| Formula | Symmetry | Case | Functional | Remark | Result |
|---|---|---|---|---|---|
| β-Si₃N₄(0001) with NH₂ at 6.0 × 10¹⁴ cm⁻² and NH at 6.0 × 10¹⁴ cm⁻² | - | reaction N-SiH3* + N → N-SiH2* + NH (hydrogen abstraction by a radical; following N-H* + SiH3(NiPr2) → N-SiH3* + HNiPr2; the grafted Si is bonded to one NH of the surface), slab area 1.50 nm² per cell | r²SCAN+rVV10 | - | saddle-point distance R(N···H) of the bond formed in the reaction 1.32 Å; TS bond length of the scissile Si-H bond 1.75 Å; imaginary wavenumber of the transition state (lower limit) 1278 cm-1 |
| F-43m 3C-SiC with 1.56% As occupancy of the C site (7.6×10²⁰ cm⁻³) | - | periodic charge-neutral doping, pristine r2SCAN lattice constants, SOC not included | r²SCAN | not checked against measurements | ΔE_V on doping (host-core aligned) 0.024 eV; spectral weight retained by the valence band edge 94 %; As contribution to the valence band maximum 4.3 %; CBM shift upon doping, with host-core alignment -0.062 eV; Bloch spectral weight of the CB edge 99 %; As contribution to the conduction band minimum 1.3 % |
| wurtzite ZnO | - | Cu-on-Zn substitution, charge +1, spin 1, about C1 symmetry, nucleus: Cu with 4 O at 1.88 to 1.91 Å, part of the defect and with the most spin | PBEsol on HSE06 geometries | transition-metal guests' couplings missed their lab check; much of the isotropic part may be the PAW potential's error; the orbital term is left out, and may be large | isotropic ⁶³Cu HFCC -130 MHz |
| bare TiN(100) surface | - | C atom (bonded to 3 C and Ru; one of 2 alike) of intact adsorbed tricarbonyl(2,3-dimethylbutadiene)ruthenium, surface coverage 0.86 nm⁻² | r²SCAN on r²SCAN+rVV10 geometries | a charge-transfer final state, so the main line may lie higher | Bader atomic charge q(C) in the core-hole final state, hole charge counted -1.19 e; increase in the adsorbate's Bader electron population with the core hole (an overestimate of the charge transfer) 0.81 |
| a-SiO₂ (4.1 OH/nm²) | - | reaction O-H* + Ru(acac)3 → O-Ru(acac)2* + Hacac (Ru(acac)3 = tris(acetylacetonato)ruthenium) at a full inhibitor layer of (dimethylamino)trimethylsilane (bound by SiMe3(NMe2) + H* → SiC3H9* + C2H7N; 2.8 per nm²), at a gas pressure of 10 Pa, in a 1.45 nm² simulation cell | transition-state theory on rev-vdW-DF2//r²SCAN+rVV10 | not checked against measurements; from a constrained structure, not a true saddle; one patch of a glass that a learned potential made; the slab has a lower form; with estimated vibrations | log10 of the probability of reaction per gas-surface collision at 250 °C -41.2 |
| wurtzite AlN | P63mc | interstitial N, in its lowest form at each charge | HSE06 | not checked against measurements | formation energy relative to the unstrained crystal at -1.5% hydrostatic volume strain, defect charge 0 220 meV; formation energy relative to the unstrained crystal at +1.5% hydrostatic volume strain, defect charge 0 -214 meV; change in defect formation energy at -2% biaxial strain in the (001) plane for charge state 0 312 meV; change in defect formation energy at +2% biaxial strain in the (001) plane for charge state 0 -535 meV; change in defect formation energy at -1% strain under uniaxial stress along [100] for charge state 0, most favorable orientation 34 meV; change in defect formation energy at +1% strain under uniaxial stress along [100] for charge state 0, most favorable orientation -123 meV |
| N_O in amorphous In-Ga-Zn-O (In:Ga:Zn = 3:1:1) | - | O site, originally CN = 4 with r(O–In) = 2.10, 2.18, 2.23, 2.40 Å | DD-PBE0 | a learned potential made the glass; not checked against measurements, and a related check on crystals missed; a single hole may be bound too weakly; one site in one model | donor ionization energy (1+/0) 1.54 eV; (0/1−) charge transition level below the CBM 1.36 eV; (1+/0) charge transition level above the VBM 1.54 eV; acceptor ionization energy (0/1−) 1.72 eV |
| Al₂O₃ (amorphous) | - | reaction Al-O + H2O → Al-OH + H-O of one molecule with one Al-O bond, one representative bond, d(Al–O) = 1.95 Å, forming ∠Al–O–Al = 98° and 121°, attacked Al bound to 5 O, leaving O to 3 Al | transition-state theory on r²SCAN+rVV10 | not checked against measurements; a learned potential made the glass; other bonds change too; may be several orders of magnitude too high; the search is unsure in glasses with a metal; rough, as the saddle's unstable mode wasn't resolved; includes a lasting rearrangement of the glass; no tunnelling or back reaction | log10 of the number of reactions per bond per second at 25 °C when equilibrated with the gas at 1 bar -32.0 |
| Si dangling bond with three Si back-bonds in the near-interface region of Si(001) covered by Al₂O₃ | - | 0.5 Å into the Si from interface 2, the lower (001) face of Si against Al2O3, total charge 0, reaction: Si• + H2 → Si-H + H | HISS | one path at one site in one model; the released atom ends up bonded, not free; the same calculation in HSE06 missed its lab check | E_IS − E(DB⁰) − E(H₂, gas) 0.12 eV; E_TS relative to neutral DB + H₂(g) 1.13 eV; E_FS − E(DB⁰) − E(H₂, gas) 0.09 eV; reaction energy from isolated reactants to isolated products 0.99 eV |
| gaseous SnCl4(OH2) | - | name: aquatetrachlorotin | ωB97M-V//ωB97X-D3(BJ) | not checked against measurements | IE_v 11.38 eV; first adiabatic ionization energy 10.30 eV; E(neutral) − E(anion) with both at the neutral equilibrium geometry 1.06 eV; adiabatic EA (anion relaxes to weakly associated fragments) 2.48 eV; E(neutral) − E(anion) at the optimised anion geometry (weakly bound fragments) 4.07 eV |
| C + Nb system (two neutral atoms in free space) | - | ΔE = E_pair − ΣE_atom, lowest electronic state identified | scalar-relativistic Hartree-Fock | not checked against measurements | interaction potential at an internuclear distance of 0.9 Å 63.14 eV; interaction potential at an internuclear distance of 1 Å 36.19 eV; interaction potential at an internuclear distance of 1.1 Å 20.02 eV; interaction potential at an internuclear distance of 1.2 Å 10.39 eV; interaction potential at an internuclear distance of 1.3 Å 4.774 eV; interaction potential at an internuclear distance of 1.4 Å 1.659 eV |
| the gas-phase reaction Al(CH3)2Br → Al(CH2)Br + CH4 | - | - | transition-state theory on ωB97M(2)//PBE0-D3(BJ) with Lindemann falloff | the same calculation in ωB97M-V missed its lab check on main-group rates | log10 of the pressure-dependent rate constant in s⁻¹ at 300 °C and 100 Pa of N₂ -18.6 |